First-principles data

r2SCAN+rVV10 gives the etch step (*Ge)2GeI2 → the surface without it + GeI2(g) (GeI2 leaving; once the site has reacted with 1 HI) on Ge(100)-2×1 with the dangling bond of every dimer atom saturated by one H (1.28 nm² surface cell) (remark: the saddle may be that of another motion) a Ge-Ge distance at the transition state (a bond that the reaction breaks, shorter of two) of 3.46 Å and a Ge-Ge distance at the transition state (a bond that the reaction breaks, longer of two) of 5.10 Å.